r²SCAN ΔSCF on r²SCAN+rVV10 geometries run on clean TiN(100), C atom (bonded to 3 H and Si; one of 3 alike) of intact adsorbed SiHMe3, coverage 0.86 per nm² (remark: not checked against measurements; the hole is probably overscreened in this small cell) finished: core-level C 1s binding-energy shift (relative to C bonded to 3 H and Si in gaseous SiHMe3, after adding the adsorbate-free surface's work function) = -1.49 eV, final-state (screening) part of the C 1s shift (relative to C bonded to 3 H and Si in gaseous SiHMe3, after adding the adsorbate-free surface's work function) = -2.09 eV
GGA-PBEsol run on TiO2/ZrO2 superlattice (rutile phase, (100) stacking), 1 and 3 cation planes in turn, stress-free, space group P2, the ideal rutile cell's axes, single domain at 0 K and fixed strain (remark: the same calculation in r2SCAN+rVV10 missed its lab check; the cell is polar, so this may be a frozen ferroelectric's response; undoped rutile TiO2 comes out much too soft) finished: min. principal dielectric constant (static) = 31.8, median eigenvalue of the static permittivity tensor ε_s = 37.9, maximum static dielectric eigenvalue ε_max = 42.2
DD-PBE0 run on an O vacancy holding one H in amorphous InGaZnO4 (cooled at 3 K/ps), mean over sites (remark: a learned potential made the glass; not checked against measurements; in r2SCAN it would probably ionise first at some sites) finished: lowest E_m for one H jump from metal to metal, charge +1 = 1.75 eV, minimum one-step migration barrier of H from a metal cation to a lattice oxygen, giving OH, in the +1 charge state = 1.39 eV
r²SCAN+rVV10 run on gaseous GaBr3 finished: dimerisation energy per dimer formed, with bound dimers negative = -0.98 eV